CaF6In (Fm-3m, No. 225) (+3% biaxial strain parallel to (001)) was studied in DFT (PBEsol) (remark: doubtful: the average over energy may be far from the value at the Fermi level itself, and can even change the other way), where its DOS within ~0.2 eV of EF equals 1.759 states/eV per atom.

ordered Rb0.25Li0.75GaH (Pm, No. 6) was studied in DFT (r2SCAN) (remark: doubtful), where its effective mass of electrons equals 0.41 m0.